Calculated properties

HSE06+D3 predicts that C10H4Cl2N4Te4 (P21/c) has an average distance from the Te site to its first coordination shell of 2.097 angstrom. vdW-DF-C09 gives Ga2Ir4Sr4SiGe (I4mm) (+2.4% uniaxial strain along [100]) a DOS near EF (about ±0.4 eV) of 0.480 states/eV per atom.